Simulation summary

| Crystal | Space group | Case | Theory | Remark | Defect formation energy ΔHD,q (q = 0, EF = EV) [eV] | Defect formation energy ΔHD,q (q = -1, EF = EV) [eV] |
|---|---|---|---|---|---|---|
| BaZn2Si2O7 | Cmcm | Li on Zn's site, in the growth that favours it most | r2SCAN with HSE06 band edges | further charges may be stable | 1.74 | 3.19 |